compound & case & theory & remark & result \\
\hline
Si & substitutional sulfur impurity (S$_{Si}$) & r2SCAN & may be far off, from a poor partition & Q$_{Bader}$(S), q = +2 -1.20 e; Q$_{Bader}$(S), q = +1 -1.14 e; Q$_{Bader}$(S), q = 0 -1.11 e \\
α-NbO$_2$ & substitutional sulfur on the oxygen site (S$_{O}$), on the 16f site with 3 Nb neighbours at a mean 2.04 Å & r2SCAN & - & Q$_{Bader}$(S), q = 0 -0.95 e \\